DFT results

- CH3CCH(ads) → CH3CC(ads) + H(ads) on NiAl(110) with mixed Al/Ni termination: rev-vdW-DF2 (remark: not checked against measurements) ΔE_rxn (species adsorbed separately) 0.39 eV